a-Te$_{0.39}$As$_{0.38}$Sb$_{0.23}$ | r2SCAN with HSE06's shift (remark: a learned potential made the glass) | real part of the refractive index at 1550 nm: 4.843
a-Te$_{0.48}$Sb$_{0.23}$Ag$_{0.15}$Ge$_{0.14}$ | r2SCAN with HSE06's shift (remark: a learned potential made the glass) | real part of the refractive index at 1550 nm: 5.060
a-Se$_{0.4}$Te$_{0.31}$Si$_{0.29}$ | r2SCAN with HSE06's shift (remark: a learned potential made the glass) | real part of the refractive index at 1550 nm: 2.395
a-Se$_{0.73}$Si$_{0.15}$Ge$_{0.12}$ | r2SCAN with HSE06's shift (remark: a learned potential made the glass) | real part of the refractive index at 1550 nm: 2.297
amorphous As24Ga14Sb14Se48 | r2SCAN with HSE06's shift (remark: a learned potential made the glass) | real part of the refractive index at 1550 nm: 3.157
a-Te$_{0.55}$Sb$_{0.34}$In$_{0.11}$ | r2SCAN with HSE06's shift (remark: a learned potential made the glass) | real part of the refractive index at 1550 nm: 4.878
a-Te$_{0.65}$Ge$_{0.2}$S$_{0.15}$ | r2SCAN with HSE06's shift (remark: a learned potential made the glass) | real part of the refractive index at 1550 nm: 3.936
a-Te$_{0.63}$Se$_{0.27}$Ge$_{0.1}$ | r2SCAN with HSE06's shift (remark: a learned potential made the glass) | real part of the refractive index at 1550 nm: 4.199
a-Te$_{0.69}$Se$_{0.18}$Ge$_{0.13}$ | r2SCAN with HSE06's shift (remark: a learned potential made the glass) | real part of the refractive index at 1550 nm: 4.301
amorphous Ge31Te37Se32 | r2SCAN with HSE06's shift (remark: a learned potential made the glass) | real part of the refractive index at 1550 nm: 3.472
a-Te$_{0.72}$S$_{0.12}$Ge$_{0.09}$In$_{0.07}$ | r2SCAN with HSE06's shift (remark: a learned potential made the glass) | real part of the refractive index at 1550 nm: 4.158
a-Sb$_{0.34}$Se$_{0.24}$Te$_{0.23}$Ge$_{0.19}$ | r2SCAN with HSE06's shift (remark: a learned potential made the glass) | real part of the refractive index at 1550 nm: 4.381
amorphous Sb43Ge22Te35 | r2SCAN with HSE06's shift (remark: a learned potential made the glass) | real part of the refractive index at 1550 nm: 5.448
amorphous Ge15S68Te17 | r2SCAN with HSE06's shift (remark: a learned potential made the glass) | real part of the refractive index at 1550 nm: 2.445
a-Te$_{0.84}$In$_{0.16}$ | r2SCAN with HSE06's shift (remark: a learned potential made the glass) | real part of the refractive index at 1550 nm: 4.602
amorphous Ge37Si18Se45 | r2SCAN with HSE06's shift (remark: a learned potential made the glass) | real part of the refractive index at 1550 nm: 3.297